According to TM, Zn₅MgSe₄Te₂(101̄0) in P31m (thickness t = 6.2 Å) has an electron affinity χ of 3.43 eV.

At the HSE12+SOC level, Hg₂NaKBr₆(112̄0) in R3̄ (thickness t = 3.6 Å) shows an electron affinity χ of 3.05 eV.

At the HISS+SOC level, Zn₅S₂SeTe₂(112̄0) in R3m (thickness t = 8.1 Å) shows an electron affinity χ of 3.11 eV.

According to HSE12, a sheet of RuI₃ (remark: doubtful) has an electron affinity χ of 4.76 eV.

At the r2SCAN+rVV10 level, the (010) surface of Li2Ba2ZrS5 in C2/m (6.0 Å film) shows an electron affinity χ of 3.94 eV.

According to HSE06, ZrBaN₂(1 0 0) in P4/nmm (thickness t = 4.1 Å) has an electron affinity χ of 1.15 eV.

At the LDA level, ordered SrS₀.₈Se₀.₂(1 0 0) in C2/m (thickness t = 12.3 Å) shows an electron affinity χ of 2.10 eV.

At the HISS level, the (101) surface of LiYF4 in I41/a (9.3 Å film) (remark: doubtful: the cell's symmetry or starting geometry may have kept it from a lower structure) shows an electron affinity χ of 1.01 eV.

At the HISS level, Ag₂BaSiSe₂Te₂(1 0 0) in C2 (thickness t = 11.0 Å) (remark: doubtful: the cells may differ in a second way, such as a distortion that only some of them made, so their differences needn't come from the stated change) shows an electron affinity χ of 3.57 eV.

At the r2SCAN level, the (100) surface of La2GeS5 in Pbam (7.7 Å film) shows an electron affinity χ of 5.38 eV.

At the r2SCAN level, KAsF₆(112̄0) in R3̄m (thickness t = 15.0 Å) shows an electron affinity χ of 3.57 eV.

According to r2SCAN, Sn substituting for Zr (next to 3 S and 3 Se) in a sheet of Zr2TiS3Se3 (1 in 6) has an electron affinity χ of 5.77 eV.

At the LDA level, TlNa₂PS₄(1 0 0) in I4̄2m (thickness t = 7.0 Å) shows an electron affinity χ of 3.47 eV.

According to HISS, a sheet of Bi₂ZnF₁₂ has an electron affinity χ of 7.18 eV.

At the PBEsol level, Zn₂MgSe₃(1 0 0) in I4̄m2 (thickness t = 8.1 Å) shows an electron affinity χ of 3.80 eV.

According to HSEsol, Cu₂BaTe₂(0 1 0) in Pnma (thickness t = 6.6 Å) has an electron affinity χ of 2.65 eV.

At the r2SCAN+D4 level, CaF₂(3 1 1) in Fm3̄m (thickness t = 6.5 Å) shows an electron affinity χ of 1.44 eV.

According to r2SCAN, Ca₃SiO₄Br₂(1 1 0) in P1̄ (thickness t = 8.8 Å) has an electron affinity χ of 1.96 eV.

According to N12-SX, Bi₂Cs₃Cl₉(0001) in P321 (thickness t = 9.4 Å) has an electron affinity χ of 2.69 eV.

According to HSE06@PBE, the (0001) surface of α-quartz SiO2 in P3221 (7.3 Å film) has an electron affinity χ of 4.17 eV. Experiment gives SiO2 (amorphous) an electron affinity of 0.9 eV (300 K, approximate).

According to BEEF-vdW, the (100) surface of Cd2Hg3Te5 in Imm2 (4.6 Å film) has an electron affinity χ of 3.91 eV.

At the HSE06 level, Zn₄CdSeTe₄(112̄0) in R3m (thickness t = 4.3 Å) shows an electron affinity χ of 2.90 eV.

At the HISS level, a sheet of Ge₈S₃Se₃Te₂ in Cm (1 ML) (remark: doubtful) shows an electron affinity χ of 3.33 eV.

At the PBEsol level, AlSiCN(112̄0) in P3m1 (thickness t = 7.7 Å) shows an electron affinity χ of 3.34 eV.